DFT results

At the PBEsol ΔSCF on r2SCAN+rVV10 geometries level, a C atom (bonded to 2 H and 2 C) of intact adsorbed CpH on adsorbate-free (111) surface of CoSi$_{2}$ with Si/Co/Si as its top three atomic layers (surface concentration Γ = 0.91 nm⁻²) (remark: not checked against measurements) shows a core-level C 1s binding-energy shift (relative to C bonded to 2 H and 2 C in gaseous CpH, after adding the adsorbate-free surface's work function) of -1.40 eV. At the optB88-vdW//rev-vdW-DF2 level, SiCH3 adsorbed on Si-terminated t-MoSi2(112) (remark: the same calculation in rev-vdW-DF2 missed its lab check; the surface itself rearranges) shows a formation energy (gas-phase references: CH$_{4}$, SiH$_{4}$, H$_{2}$) of -0.01 eV. At the RPBE on rescaled r2SCAN geometries level, H trapped at a vacancy of C in zirconium(IV) carbide [Fm$\bar{3}$m] (H coordinated by 6 Zr, vacancy formation energy included, H referenced to H$_{2}$ gas and removed C to elemental C) (remark: not checked against measurements) shows a solution energy E$_{sol}$ excluding zero-point energy of 0.06 eV and an energy of dissolution (r2SCAN ZPVE included) of 0.06 eV. At the hybrid DFT (HSE06) level, a B interstitial defect in zinc-blende Si$_{0.5}$Ge$_{0.5}$ [F$\bar{4}$3m] (an ordered alloy, charge 0, spin 1/2, about Cs symmetry, nucleus: Ge with 1 B at 1.98 Å and 2 Si at 2.32 Å, with the most spin) (remark: this charge is never the stable one) shows a net spin within the atom's Voronoi cell of 0.442 electrons, an integrated s spin density inside the atomic PAW sphere of 0.024 electrons, a p contribution to the site's PAW-sphere spin magnetisation of 0.209 electrons and an integrated d spin density inside the atomic PAW sphere of 0.001 electrons.